Simulation summary

* Zn2SiO4 (amorphous), reaction Si-O + H2O → Si-OH + H-O of one molecule with one Si-O bond, single site picked for low TS energy, d(Si–O) = 1.6 Å, attacked Si coordination 4 O, leaving O coordination 1 Si + 1 Zn, ∠Si–O–Zn = 109°: r2SCAN+rVV10 (remark: barely checked against measurements; a learned potential made the glass; other bonds change too; probably about 0.2 eV too low, to judge by coupled cluster on molecules; the search is unsure in glasses with a metal; the highest of 2 saddles) transition-state energy (relative to the free gas and the empty glass) -0.32 eV
* tantalum impurity occupying the titanium site at a head-to-tail 90° domain wall parallel to (101) in the tetragonal phase of PbTiO3, +1 charge state, defect on the (0.5, 0.5, 0.5) site of the nonpolar parent phase's unit cell, one defect for every 89 Å² of wall: r2SCAN+rVV10 (remark: not checked against measurements; the periodic cell distorts the wall's potential step; uncorrected for its images' field, which can attract the wall) binding energy to the wall (positive if they attract) 0.089 eV, size of its energy difference between the two domains 0.002 eV
* SiI2N(C(CH3)(NCH3))(CH3) adsorbed on Si-terminated IrSi(011) (axes b < a < c): RPBE//rev-vdW-DF2 (remark: the same calculation in rev-vdW-DF2 missed its lab check; some starts fell apart, so it may be short-lived) formation energy (against CH4(g), NH3(g), SiH4(g), HI(g) and H2(g)) 2.60 eV
* gas-phase dissociative ionization e⁻ + BH2(vinyl) → BH2 + C2H3⁺ + 2 e⁻: ωB97M-V//ωB97X-D3(BJ) (remark: not checked against measurements) thermochemical threshold energy at 0 K 13.52 eV
* amorphous mixed oxide of indium, gallium and zinc in the atomic proportions 1:3:2, O atom (bonded to 1 In and 2 Ga; to 2 In and 2 Ga without the defect; 2.89 Å from the defect) at an O vacancy (charge +2; the missing O was bonded to 2 In, 1 Ga and 1 Zn; nearest metals In at 2.1 Å, Ga at 2.2 Å, Zn at 2.5 Å, Zn at 3.6 Å and In at 3.6 Å): r2SCAN (remark: such values missed their lab check; a learned potential made the glass) quadrupole coupling C_Q of ¹⁷O 6.66 MHz, field-gradient asymmetry η 0.36
* O3≡Si• dangling bond near the SiO2/Si0.75Ge0.25(001) interface, with the Si0.75Ge0.25 pseudomorphically strained to Si, 3.6 Å into the amorphous SiO2 from interface 2, total charge 0, reaction: Si-H + HF → Si-F + H2: r2SCAN + transition-state theory with a kT/h prefactor (remark: one path at one site in one model; not checked against measurements) log10 of the zero-point-corrected forward rate per second (at 125 °C) -5.8, log10 of the zero-point-corrected forward rate per second (at 400 °C) 2.1
* CNC(CH3)NC on Rh(111) with 9.9 preadsorbed O atoms per nm², 1.01 nm² surface supercell: rev-vdW-DF2 (remark: the layer rearranges into a higher form than its reference, and a lower one may exist; the search may have missed a lower arrangement of the layer) shortest bond from adsorbate C to surface Rh 2.00 Å, longest C-N bond length within the adsorbate 1.34 Å, C-C bond length within the adsorbate 1.49 Å, C-H bond length within the adsorbate 1.10 Å
* polar Pca2₁ HfO2 with cation-site fractions of 12.5% Ga and 12.5% Nb, fully relaxed (zero stress), one Hf24Ga4Nb4O64 SQS realization, single ferroelectric domain, Voigt axes 1 ∥ long lattice vector and 3 ∥ P counted from fluorite: r2SCAN (remark: not checked against measurements) piezoelectric constant e31 -5.70 C/m², piezoelectric constant e32 -3.17 C/m², piezoelectric constant e15 -0.81 C/m², piezoelectric constant e24 0.59 C/m²
* C (carbon) [#227], lattice vacancy (v_C), most favourable atomic arrangement for each defect charge: r2SCAN relaxation volume (charge -1, Fermi level at the valence band top) 0.7 Å³, relaxation volume (charge -1, Fermi level at the conduction band bottom) -0.2 Å³, slope of the formation energy with tensile biaxial strain in the (001) plane (charge -1, Fermi level at the valence band top) -34 meV/%, slope of the formation energy with tensile strain under uniaxial stress along [110] (charge -1, Fermi level at the valence band top) -17 meV/%
* diamond cubic silicon [#227], tellurium-vacancy pair (Te_Si–v_Si), charge -1, spin 1/2, about Cs symmetry, nucleus: Si with 3 Si at 2.36 to 2.40 Å, with the most spin, mean of 2 alike: HSE06 net spin on the atom (in its Voronoi cell) 0.245 electrons, net s spin on the atom (in its PAW sphere) 0.039 electrons, net p spin on the atom (in its PAW sphere) 0.075 electrons
* amorphous InGaZnO4 of low density (5.24 g/cm³), O atom (of a hydroxyl; neighbours In at 2.22 Å (which has 5 O), In at 2.25 Å (6 O), In at 2.30 Å (5 O); H at 0.969 Å; 0.97 Å from the defect) at interstitial H (charge +1; as a hydroxyl; nearest metals In at 2.6 Å, In at 2.7 Å, In at 2.7 Å, Zn at 2.7 Å and Zn at 3.6 Å): r2SCAN (remark: not checked against measurements; a learned potential made the glass; without the cell's charged background, about 0.2 eV higher per unit of positive charge; with the core hole its sign may differ) initial-state O 1s binding-energy shift (relative to its element's mean in the defect-free film) 1.15 eV, initial-state O 1s binding-energy shift (relative to the same atom without the defect) 1.90 eV
* gas-phase reaction Zr(NH2)3(NMe2) → Zr(NH2)2(NMe2) + NH2: PBE0-D3(BJ) Zr-N distance to the leaving ligand in the reactant 2.056 Å, total Wiberg-Mayer bond order to the leaving ligand 0.99, relaxed force constant of the bond that breaks 276 N/m, Bader charge on the leaving ligand in the reactant -0.63 e, electronic dissociation energy to unrelaxed fragments 438 kJ/mol
* Au (gold) [#225], interstitial oxygen atom (O_i), P_O2 = 1 bar, solid solution only, compounds not considered: RPBE on rescaled r2SCAN geometries (remark: the same calculation in r2SCAN missed its lab check on heats of solution) log10 of the solubility in O atoms per host atom (100 °C) -24.5, log10 of the solubility in O atoms per host atom (400 °C) -15.5, log10 of the solubility in O atoms per host atom (800 °C) -11.2
* the gas-phase dissociation Si(vinyl)F2 → Si(vinyl)F + F: B2GP-PLYP-D3(BJ)//ωB97X-D3(BJ) (remark: not checked against measurements) bond dissociation energy at 0 K 5.05 eV
* CH2OH* → HCHO* + H* on Co/Si-terminated CoSi(100): harmonic transition-state theory on r2SCAN+rVV10//rev-vdW-DF2 (remark: the same calculation in rev-vdW-DF2 missed its lab check on barriers; the slab's lower magnetic state isn't used) log10 of the forward rate constant in s⁻¹ (200 °C) 7.1, log10 of the forward rate constant in s⁻¹ (300 °C) 8.1, log10 of the forward rate constant in s⁻¹ (400 °C) 8.8, log10 of the backward rate constant in s⁻¹ (300 °C, per site at unit coverages) 4.2
* gaseous Fe(CO)2⁻, doublet, anion of: dicarbonyliron: ωB97M-V//ωB97X-D3(BJ) (remark: the quartet is spin-contaminated, so the true gap may differ much; a ground state's spin is unsure; spin-contaminated) electronic energy of the quartet relative to the doublet 0.30 eV
* low-cristobalite SiO2 (101) facet terminated by single silanols at 4.9/nm², N atom (in C6H16MoN3; bonded to H and Mo; accepting an H bond from O) of the adsorbed product of the step O-Mo(NtBu)2(NMe2)* → O-Mo(NtBu)(NMe2)(NH)* + Me2C=CH2 (earlier: Mo(NtBu)2(NMe2)2 binds at O-H and loses NMe2 as HNMe2), at a coverage of 0.61/nm²: r2SCAN ΔSCF on r2SCAN+rVV10 geometries (remark: its lab check passed, but had no case like this; the product may have lower forms) core-level N 1s binding energy (from the vacuum level of the adsorbate-free surface, calibrated to one measured line) 402.86 eV
* Ta [Im-3m], (3 2 -1) surface, unreconstructed, vicinal to (110): LDA on rescaled PBEsol geometries (remark: not checked against measurements) work function 4.41 eV
* the gas-phase reaction WF6(NCMe) → WF6 + MeCN, NCMe: acetonitrile: PBE0-D3(BJ) (remark: a ligand is only loosely held) W-N distance to the leaving ligand in the reactant 4.154 Å, total Wiberg-Mayer bond order to the leaving ligand 0.00, Bader charge on the leaving ligand in the reactant 0.01 e, electronic dissociation energy to unrelaxed fragments 10 kJ/mol
* clean (0001) facet of Ru, TiCl4 adsorbed on a full inhibitor layer of butanethiol (bound by BuSH → C4H9S* + ½ H2; 5.7 per nm²), less one molecule per cell,, 1.57 nm² surface unit cell: transition-state theory on rev-vdW-DF2//r2SCAN+rVV10 (remark: not checked against measurements; each molecule is taken to wait as the bound ion; it binds more strongly between the inhibitors; the adsorbed precursor is ionized, so this holds only at about one per cell; with estimated vibrations) Arrhenius activation energy of molecular desorption (250 °C) 0.73 eV, log10 of the rate constant of molecular desorption in s⁻¹ (150 °C) 7.5, log10 of the rate constant of molecular desorption in s⁻¹ (250 °C) 9.2, log10 of the rate constant of molecular desorption in s⁻¹ (350 °C) 10.3
* InP [F-43m], interstitial Cu at the coherent twin boundary on (111), a rotation twin, charge +1, relative to its lowest site in the bulk on the polar fault's lower-energy side: r2SCAN (VASP) (remark: not checked against measurements; uncertain by about 0.005 eV from the potential step across the fault) site energy (0.0 Å from the fault's middle, beside 3 P) 0.094 eV, site energy (1.3 Å from the fault's middle towards the cation face, beside 3 P) -0.009 eV, site energy (2.3 Å from the fault's middle towards the anion face, beside 3 P) 0.008 eV, site energy (3.0 Å from the fault's middle towards the anion face, beside 4 P) 0.016 eV, site energy (3.2 Å from the fault's middle towards the anion face, beside 3 P) -0.001 eV, site energy (3.6 Å from the fault's middle towards the cation face, beside 3 P) -0.007 eV
* isolated system of one neutral fluorine atom and one neutral selenium atom, spin treatment: unrestricted, state: lowest found: scalar-relativistic Hartree-Fock (remark: unlike r2SCAN's) net number of unpaired spins (0.25 Å apart) 3, net number of unpaired spins (0.3 Å apart) 3
* gaseous IrH(CO), name: carbonylhydridoiridium: r2SCAN-D4//ωB97X-D3(BJ) (remark: not checked against measurements) vertical ionization energy 8.38 eV, adiabatic ionization energy 8.38 eV, vertical electron affinity 1.14 eV, anion vertical detachment energy 2.67 eV
* SiH2(NC4H8) + H⁺ + 2e⁻ channel in the electron ionization of gas-phase SiH3(NC4H8), ligand: pyrrolidino: PBE0-D3(BJ)//ωB97X-D3(BJ) (remark: not checked against measurements) thermochemical threshold energy at 0 K 17.19 eV